MnSnVO₆ [No. 13] by r²SCAN+U+rVV10 => mass per unit volume 5.68 g/cm³, decomposition energy (negative if stable) 38 meV atom⁻¹
NiCuAg₃ [No. 129] by r2SCAN => enthalpy of formation 0.1 eV per atom
NaBiCuTaO₆ [No. 146] by HSE06 => computed direct gap E_g^dir 2.07 eV, mass per unit volume 7.94 g/cm³, decomposition energy (negative if stable) 174 meV atom⁻¹
Sc₂Zr [No. 194] by r2SCAN => enthalpy of formation 0.0 eV per atom
Hf4Ir3Cu [Pm], (100) surface by r2SCAN => surface energy 1.8 J m-2
TiMn₂Rh [No. 225] by r2SCAN => total magnetic moment per atom 1.5 Bohr magnetons per atom
AuCrF₇ [No. 2] by r²SCAN+U+rVV10 => cell volume per atom 13 Å^3/atom
double perovskite La₂MgSnO₆ by HSE06 => computed electronic band gap 5.8 eV
B2 GdAl by r2SCAN => mass per unit volume 6.37 g/cm³, crystal binding energy relative to isolated atoms 4.21 eV per atom, density of states at the Fermi level 0.198 per eV per atom [experiment: density 5.937 g/cm³ (cubic, X-ray density)]
MgHfO₂(OH)₂ [No. 14], (100) surface plane by r²SCAN+rVV10 => surface energy 1.4 J m-2
Al₂N [No. 31] by r2SCAN => mass per unit volume 3.00 g/cm³, decomposition energy (negative if stable) 48 meV atom⁻¹, crystal binding energy relative to isolated atoms 5.03 eV per atom, density of states at the Fermi level 0.13 per eV per atom
Ti4Ni2C [Fd-3m] by r2SCAN => total magnetic moment per atom 0.0 Bohr magnetons per atom
MgNiCoO₄ [No. 74] by r²SCAN+U => shear modulus G 90 GPa, Young's modulus (Y) 225 GPa
LiSrLa₅Mo₂Tc₃O₁₈ [No. 1] by HSE06 => computed electronic band gap 1.7 eV
Li₅AlTc₈N₁₆ [No. 12] by r²SCANh => total magnetic moment per atom 0.0 Bohr magnetons per atom
perovskite neodymium chromite by r2SCAN => shear modulus G 99 GPa, Young's modulus (Y) 254 GPa
SrB₂O₃F₂ [No. 157], no spin by r²SCAN+rVV10 => mass per unit volume 4.19 g/cm³, crystal binding energy relative to isolated atoms 6.35 eV per atom
Ra₂LaNbO₆ [No. 12], no spin by HSE06 => enthalpy of formation -3.0 eV per atom
Zn₃Sn₃P₄ [No. 119] by r²SCAN+rVV10 => total magnetic moment per atom 0.0 Bohr magnetons per atom
Cu₃NiO₆ [No. 146] by HSE06 => cell volume per atom 9 Å^3/atom
Cr₂V₂O₂(BO₄)(PO₄) [No. 5] by r2SCAN => shear modulus G 113 GPa, Young's modulus (Y) 287 GPa
Y₂TiO₅(O₂) [No. 2] by r²SCAN+rVV10 => cell volume per atom 14 Å^3/atom
Cu₄SnTe₄ [No. 2] by r²SCAN+rVV10 => cell volume per atom 25 Å^3/atom
Fe₂S₃ (iron(III) sulfide) [No. 9] by r2SCAN => enthalpy of formation -0.5 eV per atom
TmSc₃O₆ [No. 73] by r2SCAN (remark: 4f moments left out) => total magnetic moment per atom 0.0 Bohr magnetons per atom
Cu₃AsO₄ [No. 121], no spin by r²SCAN+rVV10 => mass per unit volume 5.79 g/cm³, crystal binding energy relative to isolated atoms 4.11 eV per atom, density of states at the Fermi level 0.255 per eV per atom
Mg₄NiO₅ [No. 87] by r²SCAN+U => bulk modulus B_0 174 GPa
BaMg₂In₂N₄ [No. 88] by r2SCAN => computed electronic band gap 1.4 eV
SrMnO₂ [No. 156] by r²SCAN+U => total magnetic moment per atom 0.0 Bohr magnetons per atom
Nb₄CrC₄ [No. 87], (130) surface plane, no spin by PBEsol => surface energy 2.0 J m-2
NdYSc₂O₆ [No. 105] by r2SCAN => enthalpy of formation -3.8 eV per atom
LaSnTaO₆ [No. 7] by r²SCAN+rVV10 => enthalpy of formation -3.0 eV per atom